Simulation summary

Calculations on the (010) surface of Y4N2Te3 (C2/m) (8.1 Å film) with DFT-r2SCAN yield a valence band maximum below the vacuum level of 4.4 eV. Calculations on the Po1 Sn1 (110) surface (F4̄3m) (10.2 Å slab) with mTASK yield a valence band maximum below the vacuum level of 4.8 eV. Calculations on the (11-20) surface of CsRbO (R3m) (4.1 Å film) with DFT (LDA) yield a valence band maximum below the vacuum level of 2.3 eV. With DFT-HSE06, we obtain for the hexagonal tripotassium bismuthide (0001) surface (P6₃/mmc) (16.3 Å slab) a valence band maximum below the vacuum level of 2.6 eV.